First-principles data

When the band of the O-H stretch of OH bonded to Si (2 modes per cell) at the reacting site before the step O-H* + HfCl4 → O-HfCl3* + HCl on α-cristobalite SiO2(101) surface with 2.4 trimethylsiloxy and 2.4 OH groups per nm² (supercell cross-section 1.6 nm²) is calculated with PBEsol (remark: not checked against measurements; one of several forms of this termination; rough, from few k-points), the in-plane IR intensity per cell (x + y) is 400 km/mol. When the band of the antisymmetric deformation of SiH3 bonded to Si (4 modes per cell) at the reacting site after the step Si2H6(g) → SiH3* + SiH3* (at an adatom and the nearest rest atom (bare Si and bare Si)) on clean Si(111)-2×2 with adatoms (1.5 nm² cell) is calculated with r2SCAN+rVV10 (remark: not checked against measurements; the product may have lower forms), the IR intensity per cell with the field normal to the surface is 0.7 km/mol.